* 6H-ZnS: DFT-PBE formation energy from the elements -0.82 eV per atom; vs lab value: ZnS (cubic, F-43m): formation enthalpy = -205.2 kJ/mol (298 K)
* ordered Si2.5Ge0.5C2 in R3m, No. 160: DFT-PBEsol formation energy from the elements -0.02 eV per atom